Calculated properties

Within DFT-LDA, the (11-20) surface of cesium oxide (R-3m) (10.7 Å thick film) is found to have a surface energy per unit area of 0.4 J/m^2. Within SevenNet-l3i5 (machine-learned potential), the (010) surface of COSSi<sub>2</sub> (Cc) (12.3 Å thick film) is found to have a surface energy per unit area of 1.1 J/m^2. Within SevenNet-0 (machine-learned potential), the (10-10) surface of MgZn2-type Ru<sub>2</sub>Zr (13.3 Å thick film) is found to have a surface energy per unit area of 2.0 J/m^2. Within DFT (PBE), the (101) surface of Al<sub>4</sub>CuRu (P4/mmm) (13.4 Å thick film) (remark: doubtful: it includes the strain energy of another functional's geometry) is found to have a surface energy per unit area of 1.2 J/m^2. Within r2SCAN meta-GGA, the (110) surface of calcium hydride (Fm-3m) (5.7 Å thick film) (remark: doubtful: it includes the strain energy of another functional's geometry) is found to have a surface energy per unit area of 0.7 J/m^2. Within MACE-MPA-0 (machine-learned potential), the (110) surface of CoCu<sub>2</sub>Ni<sub>2</sub> (I4/mmm) (5.3 Å thick film) is found to have a surface energy per unit area of 2.0 J/m^2. The (0001) surface of HfNi<sub>3</sub> (R-3m) (6.3 Å thick film) was studied in r2SCAN meta-GGA, where its surface energy per unit area equals 2.4 J/m^2. Within DFT (PBE), the (001) surface of FeSi-type ruthenium monosilicide (P2<sub>1</sub>3) (11.7 Å thick film) (remark: doubtful: it includes the strain energy of another functional's geometry) is found to have a surface energy per unit area of 2.2 J/m^2. The (110) surface of GePtZr (F-43m) (8.7 Å thick film) was studied in SevenNet-0 (machine-learned potential), where its surface energy per unit area equals 1.3 J/m^2. The (11-20) surface of wurtzite magnesium telluride (11.4 Å thick film) was studied in DFT-LDA (remark: doubtful: it includes the strain energy of another functional's geometry), where its surface energy per unit area equals 0.4 J/m^2. The (111) surface of cubic cadmium fluoride (15.6 Å thick film) was studied in rVV10 (remark: doubtful: it includes the strain energy of another functional's geometry), where its surface energy per unit area equals 0.5 J/m^2. The (11-20) surface of C<sub>2</sub>K<sub>2</sub>Pt (P-3m1) (7.8 Å thick film) was studied in r2SCAN meta-GGA, where its surface energy per unit area equals 0.4 J/m^2.